Simulation summary

Compound & Functional & Stretched Si-I bond length in the TS geometry (bond breaking) [angstrom] & Absolute value of the transition-state imaginary frequency, frozen slab [1/cm] & Bader charge on the adsorbate in the transition state (net) [e] & ZPE difference between transition state and initial state [eV] \\
\hline
the reaction SiClI* → SiCl* + I* on Si-terminated Mo5Si3(110) & rev-vdW-DF2 & 2.76 & 44 & -0.31 & -0.01 \\